crystal & symmetry & system & functional & remark & result & measured \\
\hline
Pb2Sn2SSe3 & Pmm2 & - & BEEF-vdW & - & mean atomic volume 30 Å3/atom & - \\
Mg3Pd2AuGa3 & P-62m & - & DFT-PBEsol & - & bulk modulus K 94 GPa & - \\
Hf3Ge3N8 & R-3m & biaxially strained by -1.5% in the (11-20) plane & SevenNet-0 (machine-learned potential) & - & strain energy 5.901 meV atom⁻¹; direction-averaged in-plane stress σ_ip (positive for tension) -5.296 GPa & - \\
ZrPdGe & P-6m2 & - & DFT-PBEsol & without LO-TO splitting & top zone-centre optical mode 242 cm-1 & - \\
Mg3ZnS4 & R-3m & - & r2SCAN+D3(BJ) & - & enthalpy of formation -1.5 eV atom⁻¹ & - \\
In3Ga4NAs6 & Cm & - & DFT-r2SCAN & - & mean atomic volume 23 Å3/atom & - \\
KRbNa2S2 & P4mm & - & MS2 & - & calculated smallest valence-to-conduction band gap at the same k-point 3.055 eV & - \\
Hf2Zr2O & P4/mmm & - & DFT-PBEsol & - & bulk modulus K 141 GPa & - \\
Cd3Zn2Se4Te & Cm & at 6 GPa & DFT-HSE06 & - & frequency of the lowest Γ-point optical mode (negative values denote imaginary frequencies) 30.45 cm-1 & - \\
Ti6ZnSi & P-6m2 & - & DFT-PBEsol & - & enthalpy of formation -0.3 eV atom⁻¹ & - \\
C2GeSi5 & P3m1 & - & r2SCAN-L & - & mean atomic volume 15 Å3/atom & - \\
Ag4SiGeTe6 & Cm & - & DFT-PBEsol & without LO-TO splitting & top zone-centre optical mode 345 cm-1 & - \\
BeZnTeS & Cm & - & DFT-r2SCAN & - & ε_s 10 & - \\
Sr2CoAuP2 & P-6m2 & - & PBEsol+DMFT & - & largest paramagnetic-state d-shell local moment at long times 0.956 μ_B; largest instantaneous d-shell magnetic moment 1.552 μ_B; effective mass enhancement 2.301 & - \\
Cd2Hg5Te7 & R3m & - & MACE-MPA-0 (machine-learned potential) & - & bulk modulus K 36 GPa & - \\
TaSn2 & I4/mcm & - & DFT-HSE06 & - & enthalpy of formation 0.0 eV atom⁻¹ & - \\
Ag2CdZn3AlGaS8 & P1 & - & DFT-r2SCAN & - & ε_s 8 & - \\
In3AlAs4 & I-42m & - & PET-OMAD-S (machine-learned potential) & - & elastic modulus C44 35.39 GPa; ν_VRH 0.297; H_V (empirical estimate) 3.991 GPa; longitudinal sound speed in the polycrystalline material 4.195 km/s; transverse wave speed c_T in a polycrystalline solid 2.254 km/s; Debye temperature (elastic) 250.5 K & - \\
MgGeS2 & P63mc & - & DFT (LDA) & - & mean atomic volume 21 Å3/atom & - \\
SrRhSi & P4/nmm & constrained to the SrCoSi lattice & DFT-HSE06 & - & calculated E_gap 0.0 eV & - \\
calcium metagermanate perovskite & Pnma & under uniaxial strain of +1% in the [001] direction & DFT-r2SCAN & - & strain energy 0.880 meV atom⁻¹; σ (uniaxial, tension positive) 2.753 GPa & - \\
Y2Zn6Mg & P-3m1 & - & HISS & - & electronic DOS in a window of about ±0.2 eV centered on the Fermi energy 0.559 states/eV per atom & - \\
platinum (Pt) & - & biaxially strained by +1.5% in the (111) plane & MGGAC & - & electronic DOS in a window of about ±0.2 eV centered on the Fermi energy 1.630 states/eV per atom; average Fermi velocity 4.292 10⁵ m/s; polarization-averaged intraband plasma energy 8.655 eV; in-plane Drude plasma frequency 8.361 eV; unscreened plasma frequency along c 9.215 eV; direction-averaged ρλ 3.959 10⁻¹⁶ Ω m² & unstrained Pt (Fm-3m): plasma energy 5.1 eV \\
ScCuSe2 & C2/m & - & PET-OMAD-S (machine-learned potential) & without LO-TO splitting & top zone-centre optical mode 265 cm-1 & - \\
Rb4Pd2As3P & Pm & - & DFT-HSE06 & doubtful: it includes the strain energy of another functional's geometry & alloy formation enthalpy from the Cmcm parent compounds Rb2PdP2 and Rb2PdAs2 3.495 meV atom⁻¹ & - \\
In2AlGa3Sb6 & P1 & - & DFT-HSE06 & - & calculated E_gap 0.7 eV & - \\
FrK2F3 & P-3m1 & under uniaxial strain of +1.2% in the [0001] direction & DFT-r2SCAN & - & ε_s 7 & - \\
PtCu2Al & P4/mmm & - & DFT-PBEsol & - & enthalpy of formation -0.5 eV atom⁻¹ & - \\
wurtzite beryllium oxide & P63mc & biaxially strained by -1.5% in the (11-20) plane & SCAN & - & calculated smallest valence-to-conduction band gap at the same k-point 8.821 eV & unstrained BeO (P63mc): band gap 10.59 eV (ground-state structure, not zinc-blende; at Γ) \\
Ti2TaPd & P4/mmm & - & DFT-r2SCAN & - & basal-plane ρλ 6.929 10⁻¹⁶ Ω m²; c-axis resistivity scaling figure of merit (ρ_0λ) 15.74 10⁻¹⁶ Ω m² & - \\
SrCa2As2 & P-3m1 & +1.2% biaxial strain in the (0001) plane & PET-OMat-S (machine-learned potential) & - & mean atomic volume 31 Å3/atom & - \\
TlInCl4Br2 & P1 & - & PET-OMat-S+D3(BJ) (machine-learned potential) & - & enthalpy of formation -1.1 eV atom⁻¹ & - \\